r²SCAN gives C on As's site next to interstitial H in zinc-blende AlAs in F-43m (charge -2) (remark: such values missed their lab check, which had only other elements; one k-point can split like atoms by about 0.3 eV) an initial-state chemical shift of the Al 2p binding energy with respect to the defect-free host, averaged over 2 atoms located 1.4 Å from the center of the defect of -0.95 eV, an initial-state chemical shift of the Al 2p binding energy with respect to the defect-free host, averaged over 2 atoms located 2.9 Å from the center of the defect of -0.82 eV and an initial-state chemical shift of the Al 2p binding energy with respect to the defect-free host, averaged over 2 atoms located 3.6 Å from the center of the defect of -0.67 eV.
harmonic transition-state theory on r²SCAN+rVV10//rev-vdW-DF2 gives the reaction CH3CC* → CH2CC* + H* on Si/Ti-terminated Ti5Si3(0001) (remark: the same calculation in rev-vdW-DF2 missed its lab check on barriers; run without spin, with rev-vdW-DF2's change with spin added; the program warned about an electronic state) a log10 k_fwd (s⁻¹) at 200 °C of -2.0, a log10 k_fwd (s⁻¹) at 300 °C of 0.5, a log10 k_fwd (s⁻¹) at 400 °C of 2.3 and a log10 of the backward rate constant in site⁻¹ s⁻¹ at 300 °C and unit coverages of -1.8.
HSE06-D3(BJ)//r²SCAN+rVV10 predicts that the reaction O-H* + O-Co(iPr-amd)* → (O)2Co* + HiPr-amd (later ligand exchange; following O-H* + Co(iPr-amd)2 → O-Co(iPr-amd)* + HiPr-amd; the grafted Co is bonded to one O of the surface; iPr-amd = N,N'-diisopropylacetamidinato) on amorphous SiO2 with 4.1 OH per nm² (1.45 nm² cell) (remark: not checked against measurements; its electronic state is in doubt; one patch of a glass that a learned potential made; the initial surface has a lower form; the reference surface isn't in its lowest form) has a ΔE_r at the best site identified, products at infinite separation of 0.92 eV.
r²SCAN ΔSCF on r²SCAN+rVV10 geometries predicts that a C atom (in C5H13AlO; bonded to 3 H and Al; one of 2 alike) of reacted AlMe2(OiPr) (inserted into a surface Ge-Si bond) on Si0.5Ge0.5(100)-(2×1), with one H on each dimer atom (coverage 0.82 per nm²) (remark: not checked against measurements; one random arrangement of the alloy; other products may be lower) has an initial-state part of the C 1s shift (relative to C bonded to 3 H and Al in gaseous AlMe2(OiPr)) of -0.03 eV.
B2GP-PLYP-D3(BJ)//ωB97X-D3(BJ) gives the gas-phase dissociative ionization e⁻ + AlCl2(hmds) → AlCl(hmds) + Cl⁺ + 2 e⁻ (hmds: bis(trimethylsilyl)amido) (remark: not checked against measurements) a thermochemical threshold at 0 K of 18.00 eV.
RPBE//rev-vdW-DF2 gives the reaction SiHCl3* → SiCl3* + H* on Ni/Si-terminated NiSi(111) precovered with 6.9 Cl per nm² (1.16 nm² cell) (remark: the barrier may be too high, as the path starts above the reactants' lowest state; the layer rearranges into a higher form than its reference, and a lower one may exist; it binds differently on the clean surface) a TS energy shift, covered minus clean surface, gas-referenced of 1.47 eV.
optB88-vdW on rev-vdW-DF2 geometries predicts that an ordered monolayer of the carboxylic acid C12H25NO2 (R-COOH → RCOO* + ½ H2, R = 11-aminoundecyl) on bare Cu(100) surface (surface density 5.26 molecules per nm², 2 in each cell) (remark: not checked against measurements; noisy by about 0.05 eV) has a work function of the bare surface of 4.85 eV.
HSE06-D3(BJ)//r²SCAN+rVV10 gives the reaction O-H* + O-Ti(OH)3* → (O)2Ti(OH)2* + H2O (condensation; following O-H* + TiCl4 → O-TiCl3* + HCl and then O-TiCl3* + H2O → O-TiCl2(OH)* + HCl and then O-TiCl2(OH)* + H2O → O-TiCl(OH)2* + HCl and then O-TiCl(OH)2* + H2O → O-Ti(OH)3* + HCl; the grafted Ti is bonded to one O and two OH of the surface) on α-Al2O3(0001) bearing 15.3 bridging OH per nm² (hydroxylated) (simulation cell of area 1.37 nm²) (remark: not checked against measurements) a barrier height ΔE‡ of 0.58 eV, a back-reaction barrier from the surface-bound products of 0.42 eV and an overall barrier E_b (biggest climb from any state to a downstream state, up to and including desorption) of 0.91 eV.
r²SCAN on HSE06 geometries gives Au on Si's site next to interstitial vanadium (V, which isn't a vacancy) in diamond cubic Si in Fd-3m (charge +1, spin 1/2, about C2v symmetry, nucleus: Si with 4 Si at 2.36 to 2.37 Å, 7.07 Å from the atom with the most spin, mean of 2 alike) (remark: the ground state is unsure; may be spin-contaminated; the isotropic part lacks core polarization) an A_iso(²⁹Si) of 27.7 MHz and a ²⁹Si anisotropic hyperfine parameter b (with A∥ = a + 2b) of 4.39 MHz.
HSE06 on r²SCAN+rVV10 geometries predicts that ZrO2:V,N (P21/c monoclinic) with 3.12% cation-site V and 1.56% anion-site N (σ = 0, single SQS configuration, Zr31VO63N) (remark: not checked against measurements) has a calculated band gap (counting any defect levels) of 3.9 eV.
HSE06 predicts that the Zn-Zn pair (Zn_Ga–Zn_Ga) in hexagonal gallium mononitride (charge 0, spin 1, about Cs symmetry, nucleus: Ga with 4 N at 1.93 to 1.95 Å, 1.93 Å from the atom with the most spin) (remark: probably depends on the cell's size; the isotropic part lacks core polarization) has a gallium-69 hyperfine parameter along the principal axis of weakest coupling of -54.3 MHz, a ⁶⁹Ga principal hyperfine coupling constant (second largest in magnitude) of -54.7 MHz and a principal value of A(⁶⁹Ga) with the greatest magnitude of -56.4 MHz.
binary-encounter-Bethe (BEB) theory on G0W0 levels//ωB97X-D3(BJ) predicts that gaseous AlMe(NH3) (name: ammine(methyl)aluminium) (remark: not checked against measurements) has a total electron ionization cross section at 8 eV of 0.793 Å², a total electron ionization cross section at 10 eV of 1.85 Å², a total electron ionization cross section at 12 eV of 2.85 Å², a total electron ionization cross section at 15 eV of 4.39 Å², a total electron ionization cross section at 20 eV of 6.73 Å² and a total electron ionization cross section at 30 eV of 9.61 Å².